Computed values

Within r²SCAN, AlTaIr2 (P4/mmm) is found to have a magnitude of e²qQ/h at the Ta site of 131 MHz and a highest pure quadrupole resonance frequency of tantalum of 28.1 MHz.
Within r2SCAN+rVV10, HgTlNaCl4 (P2_1/m) is found to have a V_zz(Hg) of 11.3 ×10²¹ V/m², an EFG asymmetry parameter η at the Hg site of 0.79, a magnitude of e²qQ/h at the Hg site of 106 MHz and a highest pure quadrupole resonance frequency of mercury of 58.2 MHz.